Q: What does ωB97M-V//r2SCAN+rVV10 give for the reaction Hf(CH3)2* + F* + CH4(g) → Hf(CH3)3* + HF(g) at a top Hf atom (originally bonded to 6 F) on HfF4 (100) surface (1.52 nm² cell) (remark: not checked against measurements)?
A: The reaction energy of the ligand's uptake is 3.09 eV.

Task: estimate the rev-vdW-DF2 result for the reaction CH3N(C)CH2CNCH2* → CH3N(C)CH2CNCH* + H* on Co(0001) (remark: not checked against measurements).
Answer: reaction energy (each species adsorbed separately) -0.01 eV

Task: estimate the scalar-relativistic PBE0 result for a two-atom system of uncharged Li and Cs in free space (lowest electronic state found, spin-unrestricted) (remark: unlike r2SCAN's).
Answer: net number of unpaired spins (1.6 Å apart) 0.00, net number of unpaired spins (1.8 Å apart) 0.00 and net number of unpaired spins (2 Å apart) 0.00

Q: What does PBEsol give for TiPdSi [Pnma] (r2SCAN structure, axes b < a < c)?
A: The product ρλ of resistivity and mean free path (constant mean free path, along a) is 103 ×10⁻¹⁶ Ω m², the product ρλ of resistivity and mean free path (constant mean free path, along b) is 86.6 ×10⁻¹⁶ Ω m², the product ρλ of resistivity and mean free path (constant mean free path, along c) is 102 ×10⁻¹⁶ Ω m² and the product ρλ of resistivity and mean free path (constant mean free path, from the conductivity's mean over directions) is 96.6 ×10⁻¹⁶ Ω m².

Q: What does r2SCAN+rVV10 give for orthorhombic antipolar Hf0.5Zr0.5O2 (space group No. 61, Pbca) containing calcium on 6.25% of its cation sites and charge-balancing oxygen vacancies on 3.12% of its O sites (stress-free, one quasi-random Hf15Zr15Ca2O62 cell) (remark: not checked against measurements)?
A: The calculated band gap (counting any defect levels) is 4.15 eV.

Q: What does rev-vdW-DF2 give for Sc-terminated ScSi(010) with one Si atom 2.1 Å below the surface replaced by F (axes c < a < b, F relaxes off the site) (remark: this method missed its lab check on pure metals)?
A: The substitution energy (F taken from gaseous HF minus ½ H2, Si returned to solid Si) is 0.16 eV and the segregation energy (from the like site 5.4 Å deep, negative if this site is favored) is -0.16 eV.

Q: What does transition-state theory on rev-vdW-DF2//r2SCAN+rVV10 give for the reaction O-H* + RuO4 → O-RuO3(OH)* on OH-terminated amorphous SiO2 (4.1 OH nm⁻²) (1.45 nm² cell, gas at 10 Pa) (remark: this method missed its lab check on sticking probabilities; one patch of a glass that a learned potential made; the slab has a lower form)?
A: The Arrhenius activation energy of the reaction from the adsorbed state (250 °C) is 1.06 eV, the log10 of the rate constant of the reaction from the adsorbed state in s⁻¹ (250 °C) is 0.8, the log10 of the reverse rate constant in s⁻¹ (250 °C) is 12.4 and the log10 of the forward rate per site in s⁻¹, ignoring the reverse reaction (250 °C) is -6.4.

Task: estimate the r2SCAN+rVV10 result for one Au atom on substrate-free monolayer 1H-WS2 with one vacant W site (at the transition state for passing through).
Answer: distance from the sheet's mid-plane 0.00 Å, Bader charge of Au 0.31 e, Hirshfeld moment of Au 0.13 μB, net spin moment 1 μB, shortest Au-S distance 2.34 Å and shortest Au-W distance 2.82 Å

Q: What does PBEsol + non-self-consistent spin-orbit coupling on rescaled r2SCAN geometries give for a free-standing 4.04 nm thick (100) film of Ir [Fm-3m] (21 atomic layers, 300 K, current along [011]) (remark: not checked against measurements; a lower magnetic state may have been missed)?
A: The ballistic conductance per width is 78.9 G₀/nm, the ballistic conductance per cross-sectional area is 1.52 ×10¹⁵ S/m², the ratio to the bulk's ballistic conductance per area is 0.782 and the ratio to the bulk's conductivity (at the same constant relaxation time) is 0.673.

Task: estimate the PBE0-D3(BJ) result for gaseous ReCl2.
Answer: energy of the quartet relative to the sextet 82.9 kJ/mol

Q: What does HSE06 give for Al on Ga's site next to interstitial N in wurtzite GaN [P63mc] (charge +1, spin 1, about Cs symmetry, nucleus: Ga with 4 N at 1.90 to 1.96 Å, 1.96 Å from the atom with the most spin, mean of 2 alike) (remark: the isotropic part lacks core polarization)?
A: The principal ⁶⁹Ga hyperfine value (smallest in size) is 29.1 MHz, the principal ⁶⁹Ga hyperfine value (middle in size) is 29.4 MHz and the principal ⁶⁹Ga hyperfine value (largest in size) is 62.0 MHz.

Task: estimate the RPBE + dilute-defect thermodynamics result for Si on Rh's site in RhSi [Pnma] (remark: not checked against measurements).
Answer: effective (Arrhenius) formation energy at 300 °C (stoichiometric crystal) 2.67 eV, effective (Arrhenius) formation energy at 300 °C (0.2 at.% excess Rh) 5.69 eV and effective (Arrhenius) formation energy at 300 °C (0.2 at.% excess Si) 0.00 eV